Calculated properties

crystal, space group, case, theory, remark, result
HfZrO4, Pc, "point defect Co_Hf, polar orthorhombic phase, Hf and Zr in alternate (001) planes, charge +1, spin 1, about C1 symmetry, nucleus: Co with 6 O at 1.85 to 1.95 Å, part of the defect and with the most spin", r2SCAN on HSE06 geometries, "transition-metal guests' couplings missed their lab check; a lower, rearranged state exists; the ground state is unsure; the orbital term is left out, and may be large; in a test radical the isotropic part was over 25% off the all-electron value", isotropic HFC a_iso for cobalt-59 -77.9 MHz; ⁵⁹Co anisotropic HFCC T (A_∥ = a_iso + 2T) -51.0 MHz
amorphous In-Ga oxide (In:Ga = 1:5), -, "Ga atom (bonded to 6 O; 2.92 Å from the defect) at interstitial H (charge -1; as H on metal; nearest metals Ga at 1.6 Å, Ga at 1.9 Å, Ga at 2.6 Å, Ga at 2.9 Å and Ga at 3.0 Å)", DFT (r2SCAN), "not checked against measurements; a learned potential made the glass; usually not the lowest form at this charge; without the cell's charged background, about 0.2 eV higher per unit of positive charge; with the core hole its sign may differ", "Ga 1s XPS binding energy shift (initial-state approximation) referenced to the mean of all Ga sites in the defect-free film -0.70 eV; ΔE_B(Ga 1s, initial state) with respect to the same site in the defect-free cell -0.02 eV"